HSE06-D3(BJ)//r2SCAN+rVV10 run on α-cristobalite SiO2(101) with 4.9 single silanols per nm², etch step (*CH2)Si(CH3)3 + H2O(g) → *CH3 + Si(CH3)3(OH)(g) (H2O breaking the last Si-C back bond), 1.63 nm² cell (remark: not checked against measurements) finished: E_ads of the reactant (negative if bound) = -0.62 eV, relative energy of the separated products (separated reactants = 0) = -0.61 eV, E(adsorbed products) − E(separated reactants) = -1.29 eV, desorption energy E_des of the volatile product = 0.67 eV